Computed values

When Li3Mg(CO3)(PO4) (space group P21) is calculated with r²SCAN, the avg. Bader vol. (Li) is 3.3 Å^3, the avg. Bader vol. (Mg) is 4.7 Å^3, the avg. Bader vol. (C) is 3.3 Å^3, the avg. Bader vol. (P) is 2.7 Å^3 and the avg. Bader vol. (O) is 15.8 Å^3. When orthorhombic CaAlO(BO3) (space group Ccc2) is calculated with r2SCAN shifted to the HSE06 gap, the static index of refraction (electronic only) is 1.58, the optical dielectric constant is 2.49, the real refractive index (589 nm) is 1.59, the optical birefringence (λ → ∞) is 0.031, the refractive-index anisotropy at 589 nm is 0.032 and the Abbe number (ν_d) is 68. We ran r²SCAN on tetragonal Sr6Al7O16F (space group I-42d) and found that its mean atomic volume is 15.6 Å³/atom. When BaAg2SiSe2S2 (space group C2) is calculated with r2SCAN+rVV10 shifted to the HSE06 gap, the static index of refraction (electronic only) is 2.46, the optical dielectric constant is 6.07, the real refractive index (589 nm) is 2.63, the optical birefringence (λ → ∞) is 0.181, the refractive-index anisotropy at 589 nm is 0.222 and the E_onset (direct absorption, α = 1/μm) is 2.84 eV. We ran HSE06 on Li2CaUCl8 (space group P-1) and found that its theoretical direct gap E_g^dir is 3.28 eV. When hexagonal Hf4AlC3 (space group P63/mmc) is calculated with r²SCAN, the Hf–C nearest-neighbor distance is 2.23 Å and the Hf–Al nearest-neighbor distance is 3.01 Å. We ran r²SCAN on tetragonal RuAg2Zn5 (space group I4/mmm) and found that its unscreened free-electron (Drude) plasma energy is 4.74 eV, its lowest of the three principal unscreened plasma energies is 4.05 eV, its energy of the lowest plasmon mode is 12.45 eV, its percentage of solar radiation absorbed by an opaque slab is 41 %, its T_vis of a 10 nm film is 27 % and its hyperbolic bandwidth is 0.00 eV. We ran r²SCAN on monoclinic Ba4LaPd3O12 (space group C2/m) (remark: metallic, and in good metals electrons carry most of the heat) and found that its K/G is 2.86, its longitudinal wave velocity is 4.82 km/s, its transverse elastic wave velocity v_t is 2.36 km/s, its average speed of sound is 2.65 km/s, its Θ_D is 317 K and its κ_ph,min is 0.86 W/mK. We ran r²SCAN on tetragonal Pt9InGa2 (space group P4/mmm) and found that its imaginary part of the interband dielectric function at 0.5 eV is 24, its imaginary part of the interband dielectric function at 0.75 eV is 23, its imaginary part of the interband dielectric function at 1 eV is 27, its imaginary part of the interband dielectric function at 1.25 eV is 26, its imaginary part of the interband dielectric function at 1.5 eV is 26 and its imaginary part of the interband dielectric function at 2 eV is 42. We ran r²SCAN on cubic Nb3Ni3C (space group Fd-3m) and found that its avg. Bader vol. (Nb) is 13.4 Å^3, its avg. Bader vol. (Ni) is 13.1 Å^3 and its avg. Bader vol. (C) is 10.8 Å^3. We ran r²SCAN on orthorhombic W7Mo5 (space group Cmmm) and found that its nearest-neighbour spacing d(Mo–Mo) is 2.73 Å, its W–Mo nearest-neighbor distance is 2.74 Å and its nearest-neighbour spacing d(W–W) is 2.74 Å. We ran r2SCAN shifted to the HSE06 gap on trigonal BaGeRuO6 (space group P312) and found that its static index of refraction (electronic only) is 2.30, its optical dielectric constant is 5.29, its real refractive index (589 nm) is 2.50, its optical birefringence (λ → ∞) is 0.257, its refractive-index anisotropy at 589 nm is 0.364 and its E_onset (direct absorption, α = 1/μm) is 1.72 eV.